Relaxed structures from a DFT study of an O vacancy near the interface of SiO2 on Si(001) (model 2)

They can include metastable forms and reference structures, such as a clean host or a free molecule. Learned potentials proposed many of the starting structures, and made any amorphous part.

A reaction's end (H8O83SSi167), relaxed in r2SCAN:
259
Lattice="12.1738 0 0 0 12.1738 0 0.0833 -0.0539 29.9199" pbc="T T T"
H 12.124 8.193 0.057
Si 9.07 6.962 0.209
Si 7.019 10.754 0.534
Si 4.091 5.247 0.684
O 7.852 7.946 0.657
Si 0.932 0.413 0.814
O 8.602 5.589 0.929
H 3.517 1.233 1.129
Si 10.049 3.018 1.086
O 3.835 6.799 1.061
Si 11.164 7.767 1.091
O 2.039 11.427 1.143
Si 4.902 1.762 1.228
Si 0.012 4.103 1.229
Si 10.903 11.651 1.248
Si 7.31 8.852 1.934
O 2.976 9.107 1.885
Si 6.141 0.056 2.212
Si 8.726 4.601 2.23
Si 1.126 2.339 2.296
Si 4.725 3.76 2.381
Si 3.527 7.657 2.416
Si 9.913 1.157 2.472
Si 12.047 6.079 2.465
Si 10.987 9.667 2.461
Si 2.506 10.571 2.456
Si 6.731 4.285 3.532
Si 5.579 8.009 3.498
Si 7.923 0.671 3.629
Si 9.023 9.201 3.614
Si 4.346 11.504 3.613
Si 2.944 3.009 3.684
Si 1.785 6.687 3.708
Si 10.263 5.471 3.818
Si 0.626 10.234 3.825
Si 11.637 1.819 3.868
Si 6.122 6.14 4.892
Si 3.669 1.17 4.974
Si 7.303 2.489 4.982
Si 2.383 4.848 5.048
Si 9.63 7.365 5.039
Si 4.93 9.722 5.011
Si 8.484 11.006 5.012
Si 10.966 3.666 5.149
Si 0.039 12.117 5.125
Si 1.211 8.444 5.167
Si 5.481 1.843 6.341
Si 4.283 5.493 6.3
Si 1.885 0.574 6.413
Si 9.106 3.047 6.415
Si 7.849 6.721 6.399
Si 11.489 7.904 6.429
Si 3.093 9.109 6.398
Si 6.695 10.374 6.397
Si 10.325 11.554 6.399
Si 0.608 4.283 6.479
Si 6.086 0.027 7.73
Si 4.876 3.673 7.704
Si 3.671 7.287 7.734
Si 9.729 1.209 7.754
Si 1.242 2.411 7.761
Si 8.498 4.888 7.751
Si 12.134 6.104 7.808
Si 7.276 8.552 7.762
Si 10.929 9.746 7.778
Si 2.474 10.935 7.773
Si 7.91 0.6 9.102
Si 11.576 1.795 9.108
Si 3.06 3.054 9.101
Si 6.686 4.264 9.106
Si 10.313 5.48 9.145
Si 1.825 6.733 9.108
Si 5.457 7.938 9.115
Si 9.101 9.146 9.125
Si 0.611 10.352 9.113
Si 4.282 11.596 9.116
Si 2.436 4.891 10.436
Si 6.101 6.118 10.446
Si 12.185 -0.016 10.507
Si 3.652 1.229 10.49
Si 7.274 2.405 10.451
Si 10.938 3.617 10.45
Si 9.724 7.338 10.479
Si 1.22 8.552 10.497
Si 4.869 9.779 10.475
Si 8.524 10.976 10.495
Si 9.106 2.974 11.789
Si 0.598 4.27 11.771
Si 4.279 5.498 11.777
Si 7.903 6.752 11.828
Si 11.54 7.961 11.847
Si 3.043 9.214 11.845
Si 6.689 10.39 11.835
Si 1.839 0.601 11.876
Si 5.47 1.818 11.861
Si 10.359 11.542 11.882
Si 1.229 2.479 13.15
Si 8.482 4.837 13.051
Si 12.122 6.085 13.112
Si 3.715 7.354 13.089
Si 9.707 1.184 13.223
Si 4.885 3.692 13.164
Si 7.362 8.62 13.204
Si 6.016 -0.025 13.251
Si 10.983 9.749 13.318
Si 2.421 10.969 13.328
Si 1.835 6.76 14.311
Si 10.25 5.417 14.42
Si 11.577 1.879 14.491
Si 3.069 3.084 14.501
Si 6.735 4.287 14.503
Si 5.527 7.974 14.48
Si 7.852 0.535 14.579
Si 9.145 9.177 14.697
Si 4.241 11.533 14.736
Si 0.603 10.382 14.759
Si 2.504 5.03 15.684
Si 7.364 2.457 15.828
Si 6.373 6.223 15.79
Si 9.432 7.102 15.824
Si 10.939 3.686 15.864
Si 1.202 8.355 15.906
Si 12.147 0.192 16.005
Si 3.642 1.32 15.955
Si 4.848 9.589 16.065
Si 8.482 10.997 16.128
O 7.897 6.656 16.415
Si 0.498 4.849 16.965
Si 4.23 6.068 16.987
Si 11.63 7.11 16.985
Si 10.093 0.278 17.208
Si 5.54 1.999 17.198
Si 9.288 2.54 17.197
Si 1.726 1.131 17.314
Si 3.224 8.249 17.259
Si 6.726 9.976 17.481
O 5.216 3.323 18.083
O 6.057 0.883 18.261
H 2.088 0.14 18.357
Si 1.35 3.254 18.479
H 9.959 5.244 18.534
O 11.578 7.821 18.458
O 8.904 3.046 18.727
Si 4.239 4.469 18.672
O 10.432 10.091 18.82
O 3.013 8.571 18.864
O 2.798 3.797 19.026
Si 6 11.605 18.964
O 8.956 8.032 19.189
Si 7.368 8.429 19.258
Si 10.605 11.618 19.314
H 11.684 5.436 19.387
O 6.415 7.096 19.432
Si 10.479 8.578 19.362
O 4.506 11.402 19.568
O 0.416 2.993 19.779
S 10.403 5.498 19.776
O 12.125 11.874 19.849
O 4.908 4.985 20.051
O 7.02 11.552 20.217
Si 8.842 2.957 20.349
Si 3.014 8.364 20.474
H 7.17 9.167 20.521
Si 5.484 6.395 20.586
O 9.617 11.886 20.574
O 2.391 0.08 20.834
O 7.89 1.727 20.777
O 4.209 7.351 20.916
O 11.1 8.669 20.85
O 10.282 2.579 20.981
O 8.159 4.268 21.021
O 1.545 7.884 20.961
Si 3.699 11.306 20.961
Si 8.138 0.161 21.069
Si 0.815 0.015 21.188
Si 11.864 2.748 21.2
O 3.273 9.773 21.204
Si 0.104 7.956 21.703
O 0.308 1.399 21.832
O 6.386 6.008 21.883
O 11.772 6.444 21.881
O 4.625 11.745 22.207
O 12.147 3.905 22.268
Si 7.303 4.735 22.32
O 0.649 11.028 22.273
H 8.002 12.027 22.492
O 6.437 3.457 22.809
Si 11.996 5.319 22.996
O 0.148 8.69 23.149
Si 12.223 10.259 23.541
O 8.251 5.168 23.568
O 1.179 5.731 23.74
Si 4.612 -0.01 23.765
O 4.934 1.562 23.828
O 10.702 10.768 23.771
O 10.806 5.361 24.07
Si 6.078 2.635 24.151
O 3.146 11.867 24.381
Si 9.422 4.785 24.626
O 5.718 11.372 24.621
O 9.585 3.174 24.743
O 7.352 1.854 24.795
O 8.215 10.621 24.79
O 0.943 10.531 24.869
O 5.62 6.319 24.983
O 6.331 8.856 24.958
Si 9.732 11.096 25.024
O 3.249 5.179 25.06
O 9.667 0.535 25.238
O 5.497 3.702 25.208
Si 1.664 5.369 25.22
Si 8.843 1.917 25.437
Si 6.732 10.37 25.354
Si 2.381 10.972 25.479
O 0.97 3.952 25.631
Si 4.752 5.077 25.558
Si 6.042 7.586 25.896
O 3.282 9.688 25.874
O 9.162 5.448 26.081
O 1.286 6.598 26.21
O 10.334 10.18 26.211
O 2.906 2.436 26.602
O 0.441 1.537 26.826
Si 1.368 2.89 26.795
O 7.362 7.245 26.764
O 4.837 7.905 26.924
O 2.163 11.759 26.872
O 8.746 2.233 27.018
O 6.664 10.529 26.983
H 3.618 2.65 27.215
O 4.732 5.185 27.172
Si 8.268 6.021 27.298
Si 3.713 8.994 27.282
O 12.01 8.483 27.493
Si 1.088 7.418 27.596
Si 11.133 9.863 27.567
Si 0.912 0.215 27.672
O 7.308 4.811 27.809
O 2.415 8.292 27.94
O 12.028 11.184 27.863
O 5.424 2.924 28.108
O 1.117 3.678 28.168
Si 5.772 4.513 28.196
O 5.495 0.295 28.262
O 4.402 10.058 28.306
Si 5.82 10.867 28.354
O 9.287 0.157 28.484
Si 8.867 1.722 28.531
O 9.166 6.595 28.524
O 0.914 6.271 28.745
O 9.998 9.787 28.748
Si 5.856 1.669 29.052
O 1.285 0.737 29.164
O 7.452 1.806 29.303
Si 1.303 4.78 29.312
O 9.865 2.657 29.393
Si 9.388 11.096 29.571
O 5.495 5.125 29.656
O 2.879 4.709 29.752

A reaction's end (H8O83SSi167), relaxed in r2SCAN:
259
Lattice="12.1738 0 0 0 12.1738 0 0.0833 -0.0539 29.9199" pbc="T T T"
H 12.122 8.175 0.05
Si 9.073 6.943 0.203
Si 7.028 10.738 0.527
Si 4.115 5.234 0.663
O 7.853 7.925 0.651
Si 0.937 0.396 0.804
O 8.607 5.567 0.92
O 3.863 6.785 1.049
H 3.527 1.22 1.106
Si 10.067 2.999 1.078
Si 11.167 7.745 1.086
O 2.046 11.409 1.131
Si 4.912 1.749 1.21
Si 0.031 4.087 1.207
Si 10.911 11.63 1.244
Si 7.315 8.831 1.93
O 2.989 9.085 1.874
Si 6.147 0.04 2.201
Si 8.737 4.578 2.22
Si 1.136 2.321 2.286
Si 4.739 3.744 2.366
Si 3.541 7.635 2.406
Si 2.515 10.549 2.442
Si 9.921 1.138 2.466
Si 12.057 6.055 2.454
Si 10.993 9.645 2.456
Si 6.742 4.257 3.526
Si 5.589 7.982 3.498
Si 7.931 0.646 3.623
Si 9.031 9.173 3.611
Si 4.355 11.479 3.605
Si 2.958 2.987 3.672
Si 1.798 6.659 3.696
Si 10.275 5.443 3.811
Si 0.639 10.206 3.816
Si 11.647 1.797 3.86
Si 6.131 6.108 4.892
Si 3.679 1.145 4.967
Si 7.31 2.46 4.981
Si 2.393 4.82 5.043
Si 9.639 7.333 5.035
Si 4.939 9.695 5.007
Si 8.49 10.977 5.007
Si 10.973 3.639 5.147
Si 0.05 12.09 5.112
Si 1.222 8.412 5.158
Si 5.49 1.809 6.342
Si 4.293 5.455 6.304
Si 1.892 0.544 6.404
Si 9.114 3.015 6.416
Si 7.859 6.687 6.4
Si 11.502 7.867 6.423
Si 3.104 9.071 6.394
Si 6.704 10.34 6.397
Si 10.34 11.518 6.385
Si 0.619 4.25 6.476
Si 6.096 -0.009 7.732
Si 9.748 1.17 7.742
Si 4.884 3.632 7.714
Si 3.681 7.248 7.739
Si 1.253 2.378 7.761
Si 8.502 4.854 7.758
Si 12.144 6.067 7.809
Si 7.282 8.515 7.766
Si 10.937 9.708 7.768
Si 2.476 10.898 7.757
Si 7.936 0.556 9.09
Si 11.589 1.754 9.106
Si 3.068 3.008 9.114
Si 6.692 4.224 9.12
Si 10.323 5.436 9.149
Si 1.834 6.689 9.116
Si 5.466 7.893 9.126
Si 9.115 9.104 9.123
Si 0.618 10.308 9.102
Si 4.279 11.552 9.103
Si 7.316 2.357 10.444
Si 3.66 1.168 10.495
Si 10.951 3.571 10.457
Si 2.444 4.846 10.452
Si 6.1 6.073 10.474
Si 9.729 7.293 10.482
Si 1.22 8.511 10.497
Si 4.851 9.738 10.469
Si 8.537 10.933 10.492
Si 12.197 12.11 10.499
Si 5.513 1.745 11.825
Si 9.131 2.932 11.814
Si 0.608 4.213 11.786
Si 4.272 5.456 11.816
Si 7.918 6.7 11.844
Si 6.676 10.355 11.803
Si 1.845 0.523 11.887
Si 11.545 7.909 11.85
Si 3.033 9.161 11.858
Si 10.378 11.501 11.88
Si 1.252 2.407 13.149
Si 4.952 3.605 13.119
Si 8.526 4.798 13.093
Si 12.12 6.032 13.123
Si 3.659 7.313 13.139
Si 9.747 1.135 13.242
Si 7.303 8.584 13.165
Si 10.974 9.697 13.311
Si 6.041 12.097 13.251
Si 2.409 10.892 13.37
Si 3.157 2.947 14.43
Si 1.791 6.662 14.392
Si 11.62 1.827 14.529
Si 6.753 4.242 14.503
Si 10.288 5.404 14.485
Si 5.494 7.935 14.491
Si 7.878 0.502 14.589
Si 9.068 9.189 14.618
Si 4.269 11.467 14.738
Si 0.574 10.258 14.808
Si 2.679 4.885 15.589
Si 9.314 7.146 15.736
Si 7.445 2.438 15.829
Si 6.324 6.173 15.788
Si 11.04 3.67 15.909
Si 12.165 0.098 16.037
Si 3.704 1.243 15.967
Si 1.09 8.199 16.039
Si 4.83 9.539 16.1
Si 8.473 10.963 16.148
O 7.833 6.657 16.389
Si 0.885 4.35 16.934
Si 4.233 5.978 17.022
Si 5.617 1.996 17.184
Si 9.374 2.569 17.222
Si 11.152 7.51 17.151
Si 10.114 0.214 17.264
Si 3.194 8.159 17.279
Si 1.853 0.767 17.37
Si 6.707 9.977 17.536
H 0.924 5.616 17.728
O 5.376 3.345 18.066
O 10.939 8.838 18.1
H 2.247 11.74 18.153
O 6.095 0.882 18.255
Si 1.565 2.841 18.526
S 10.922 5.838 18.548
O 9.02 3.257 18.691
Si 4.292 4.357 18.718
H 9.612 6.117 18.721
O 3.038 8.501 18.88
Si 6.06 11.649 19.034
O 2.974 3.473 19.089
Si 7.193 8.441 19.348
O 6.264 7.095 19.462
O 8.77 7.978 19.455
Si 10.133 8.864 19.505
Si 10.435 11.769 19.494
O 4.561 11.436 19.628
O 0.48 2.874 19.739
O 9.633 10.372 19.658
O 12.023 11.709 19.885
O 4.879 4.939 20.111
Si 8.87 3.248 20.307
O 7.118 11.771 20.265
Si 2.976 8.333 20.49
Si 5.399 6.371 20.649
H 6.871 9.229 20.561
O 9.679 0.435 20.653
O 7.807 2.102 20.723
O 11.126 8.588 20.719
O 2.322 0.074 20.771
O 1.509 7.837 20.938
O 10.332 3.045 20.968
O 8.232 4.587 20.975
O 4.125 7.308 21.004
Si 3.647 11.311 20.952
Si 8.115 0.561 21.09
Si 0.749 -0.026 21.176
Si 11.91 2.793 21.169
O 3.218 9.773 21.162
Si 12.229 7.879 21.643
O 0.147 1.347 21.771
O 11.7 6.373 21.815
O 6.317 6.051 21.949
O 0.225 3.879 22.244
O 4.535 11.736 22.223
Si 7.347 4.847 22.326
O 0.686 11.024 22.307
H 7.964 0.283 22.52
O 6.574 3.494 22.795
Si 12.046 5.284 22.939
O 0.078 8.654 23.076
Si 12.227 10.21 23.529
O 8.283 5.271 23.585
O 4.969 1.59 23.738
O 1.175 5.81 23.717
Si 4.594 0.024 23.764
O 10.718 10.758 23.768
O 10.857 5.247 24.015
Si 6.109 2.66 24.105
O 3.141 11.922 24.424
Si 9.449 4.789 24.609
O 5.713 11.402 24.603
O 9.534 3.172 24.715
O 8.211 10.637 24.749
O 7.325 1.846 24.819
O 0.976 10.444 24.848
O 6.327 8.878 24.936
O 3.252 5.229 25.025
O 5.635 6.338 24.966
Si 9.73 11.094 25.008
O 5.48 3.725 25.135
O 9.664 0.535 25.223
Si 1.665 5.407 25.187
Si 6.729 10.393 25.327
Si 8.828 1.911 25.432
Si 4.754 5.099 25.52
Si 2.387 10.96 25.474
O 0.998 3.971 25.59
Si 6.068 7.602 25.876
O 3.329 9.701 25.861
O 9.233 5.457 26.073
O 1.281 6.615 26.199
O 10.315 10.17 26.199
O 2.923 2.433 26.565
O 7.408 7.257 26.711
O 0.46 1.554 26.805
Si 1.39 2.906 26.756
O 4.877 7.911 26.925
O 2.135 11.728 26.871
O 8.764 2.227 27.014
O 6.676 10.541 26.959
O 4.733 5.174 27.137
H 3.64 2.669 27.164
Si 8.298 6.027 27.265
Si 3.744 8.998 27.27
O 12.027 8.504 27.491
Si 1.102 7.432 27.587
Si 11.126 9.87 27.554
Si 0.899 0.225 27.658
O 7.315 4.822 27.749
O 11.989 11.215 27.84
O 2.438 8.299 27.917
O 5.446 2.922 28.076
O 1.145 3.7 28.127
Si 5.785 4.514 28.156
O 5.52 0.297 28.25
O 4.422 10.062 28.3
Si 5.841 10.869 28.339
O 9.277 0.144 28.484
Si 8.878 1.715 28.526
O 9.169 6.587 28.515
O 0.939 6.283 28.737
O 9.997 9.777 28.739
Si 5.871 1.675 29.035
O 1.276 0.732 29.154
O 7.464 1.822 29.299
Si 1.323 4.784 29.29
O 9.889 2.638 29.386
O 5.512 5.117 29.622
Si 9.391 11.083 29.569
O 2.896 4.704 29.738

A reaction's end (H8O83SSi167), relaxed in r2SCAN:
259
Lattice="12.1738 0 0 0 12.1738 0 0.0833 -0.0539 29.9199" pbc="T T T"
H 12.117 8.198 0.059
Si 9.062 6.961 0.198
Si 7.014 10.761 0.541
Si 4.093 5.255 0.666
O 7.844 7.944 0.653
Si 0.921 0.42 0.82
O 8.601 5.584 0.916
H 3.506 1.242 1.122
Si 10.053 3.023 1.107
O 3.834 6.805 1.052
Si 11.155 7.768 1.089
O 2.028 11.43 1.14
Si 4.891 1.772 1.225
Si 0.017 4.108 1.229
Si 10.894 11.657 1.256
Si 7.304 8.848 1.933
O 2.97 9.107 1.883
Si 6.132 0.064 2.213
Si 8.722 4.608 2.229
Si 1.122 2.342 2.304
Si 4.721 3.77 2.373
Si 3.523 7.656 2.412
Si 9.908 1.159 2.487
Si 12.042 6.081 2.466
Si 10.977 9.666 2.462
Si 2.498 10.572 2.452
Si 6.726 4.282 3.532
Si 5.574 8.002 3.498
Si 7.915 0.668 3.636
Si 9.017 9.194 3.617
Si 4.338 11.502 3.612
Si 2.945 3.011 3.684
Si 1.783 6.684 3.707
Si 10.26 5.47 3.821
Si 0.62 10.23 3.825
Si 11.635 1.818 3.88
Si 6.114 6.131 4.896
Si 3.665 1.167 4.977
Si 7.295 2.484 4.989
Si 9.623 7.358 5.045
Si 4.924 9.716 5.009
Si 8.477 10.998 5.016
Si 2.375 4.843 5.053
Si 0.036 12.11 5.132
Si 10.957 3.663 5.158
Si 1.206 8.438 5.167
Si 4.276 5.479 6.308
Si 1.884 0.563 6.42
Si 5.476 1.83 6.35
Si 9.098 3.036 6.426
Si 7.842 6.705 6.404
Si 11.487 7.891 6.433
Si 3.09 9.096 6.399
Si 6.689 10.359 6.401
Si 10.321 11.542 6.404
Si 0.603 4.272 6.488
Si 6.082 0.008 7.737
Si 4.866 3.656 7.716
Si 3.663 7.273 7.74
Si 9.725 1.194 7.764
Si 1.237 2.397 7.772
Si 8.484 4.873 7.764
Si 12.128 6.092 7.817
Si 7.264 8.532 7.767
Si 10.925 9.731 7.781
Si 2.475 10.918 7.776
Si 7.906 0.577 9.11
Si 11.574 1.772 9.12
Si 3.054 3.029 9.119
Si 6.67 4.247 9.124
Si 1.82 6.714 9.12
Si 5.447 7.915 9.127
Si 9.095 9.12 9.122
Si 0.613 10.329 9.114
Si 4.283 11.567 9.125
Si 10.306 5.457 9.152
Si 3.65 1.192 10.501
Si 7.264 2.381 10.46
Si 10.936 3.595 10.463
Si 2.43 4.871 10.452
Si 6.078 6.099 10.47
Si 9.711 7.314 10.482
Si 1.216 8.533 10.509
Si 4.863 9.75 10.495
Si 8.518 10.942 10.495
Si 12.187 12.126 10.514
Si 9.1 2.944 11.793
Si 0.599 4.243 11.788
Si 4.255 5.482 11.816
Si 7.892 6.73 11.837
Si 11.53 7.928 11.846
Si 6.692 10.355 11.848
Si 1.844 0.55 11.892
Si 5.464 1.786 11.874
Si 3.036 9.185 11.873
Si 10.361 11.488 11.876
Si 1.248 2.437 13.146
Si 8.474 4.812 13.05
Si 12.115 6.065 13.124
Si 3.676 7.334 13.146
Si 9.709 1.13 13.197
Si 4.875 3.658 13.18
Si 7.353 8.586 13.231
Si 10.97 9.695 13.33
Si 6.017 12.112 13.26
Si 2.413 10.923 13.376
Si 11.589 1.801 14.443
Si 10.245 5.388 14.415
Si 1.785 6.748 14.385
Si 3.067 3.046 14.528
Si 6.733 4.256 14.502
Si 5.513 7.949 14.511
Si 7.871 0.482 14.571
Si 9.143 9.122 14.731
Si 0.579 10.288 14.794
Si 4.255 11.506 14.765
Si 2.481 4.995 15.704
Si 7.416 2.42 15.794
Si 10.969 3.617 15.777
Si 6.35 6.182 15.801
Si 9.415 7.036 15.868
Si 12.128 0.115 15.968
Si 3.676 1.295 15.992
Si 1.118 8.28 16.056
Si 4.832 9.555 16.112
Si 8.477 10.955 16.15
O 7.872 6.609 16.432
Si 0.491 4.686 16.985
Si 4.213 6.027 17.005
Si 11.543 6.925 17.141
Si 10.096 0.247 17.213
Si 5.629 1.993 17.193
Si 9.348 2.569 17.153
Si 1.73 0.961 17.276
Si 3.2 8.223 17.341
Si 6.713 9.95 17.536
O 5.502 3.371 18.067
O 6.138 0.866 18.244
H 2.083 12.093 18.274
Si 1.444 3.062 18.416
O 9.092 3.303 18.623
Si 4.322 4.347 18.602
O 11.32 7.394 18.716
O 10.502 9.925 18.746
O 3.03 3.358 18.751
O 3.015 8.615 18.937
Si 6.011 11.622 18.999
Si 7.255 8.394 19.345
Si 10.635 11.472 19.259
O 8.845 7.982 19.418
O 6.293 7.061 19.461
Si 10.385 8.484 19.465
O 4.499 11.51 19.577
S 1.736 5.743 19.653
O 0.637 2.832 19.808
O 12.132 11.743 19.85
H 0.468 6.005 19.985
O 4.757 4.94 20.054
Si 8.947 3.086 20.223
O 7.001 11.609 20.284
O 8.085 1.764 20.523
O 9.621 11.752 20.501
Si 5.371 6.337 20.609
Si 2.992 8.401 20.553
H 6.961 9.152 20.58
O 2.352 0.055 20.863
O 10.407 2.847 20.861
H 2.078 5.326 20.883
O 11.009 8.715 20.936
Si 8.214 0.222 20.989
O 8.242 4.346 20.965
O 4.123 7.306 21.008
Si 3.713 11.351 20.977
Si 11.975 2.747 21.175
O 1.494 8.184 21.156
O 3.432 9.793 21.236
Si 0.776 12.126 21.201
O 0.193 1.325 21.835
O 11.752 6.478 21.844
Si 12.196 8.038 21.805
O 6.31 5.907 21.868
O 0.146 3.93 22.211
O 4.615 11.848 22.217
Si 7.332 4.705 22.269
O 0.637 10.973 22.304
H 8.121 0.1 22.445
O 6.563 3.352 22.739
Si 12.01 5.328 22.944
O 12.148 8.698 23.285
O 8.231 5.184 23.538
Si 12.175 10.289 23.606
O 1.151 5.802 23.731
Si 4.587 0.051 23.782
O 10.685 10.884 23.802
O 4.904 1.624 23.861
O 10.793 5.296 23.981
Si 6.101 2.652 24.127
O 3.122 11.903 24.39
Si 9.403 4.795 24.593
O 5.693 11.432 24.638
O 9.538 3.187 24.749
O 8.191 10.683 24.79
O 7.319 1.855 24.853
O 0.927 10.559 24.91
O 3.24 5.213 25.009
O 5.587 6.403 24.958
O 6.309 8.917 24.956
O 5.542 3.806 25.096
Si 9.705 11.144 25.06
Si 1.658 5.409 25.201
O 9.647 0.572 25.323
Si 6.711 10.427 25.36
Si 8.812 1.947 25.484
Si 4.748 5.133 25.507
Si 2.374 11.005 25.498
O 0.969 3.986 25.604
Si 6.035 7.643 25.89
O 3.28 9.721 25.886
O 9.173 5.497 26.037
O 1.294 6.625 26.21
O 10.307 10.182 26.212
O 2.91 2.489 26.57
O 7.369 7.283 26.728
O 0.447 1.568 26.815
Si 1.368 2.925 26.773
O 4.847 7.946 26.944
O 2.167 11.793 26.893
O 6.656 10.562 26.991
O 8.73 2.292 27.057
O 4.723 5.192 27.123
H 3.613 2.668 27.203
Si 8.268 6.054 27.262
Si 3.712 9.026 27.295
O 12.01 8.509 27.493
Si 1.088 7.442 27.599
Si 11.124 9.885 27.564
Si 0.901 0.247 27.673
O 7.298 4.846 27.756
O 12.011 11.217 27.839
O 2.415 8.316 27.946
O 5.434 2.942 28.082
O 1.111 3.711 28.145
Si 5.766 4.536 28.155
O 5.499 0.323 28.269
O 4.392 10.093 28.32
Si 5.815 10.893 28.366
O 9.264 0.178 28.493
O 9.154 6.607 28.507
Si 8.857 1.747 28.558
O 0.912 6.292 28.743
O 9.995 9.809 28.75
Si 5.852 1.7 29.054
O 1.258 0.76 29.17
O 7.444 1.841 29.332
Si 1.299 4.797 29.305
O 9.873 2.663 29.416
O 5.485 5.144 29.617
Si 9.379 11.113 29.576
O 2.876 4.718 29.739
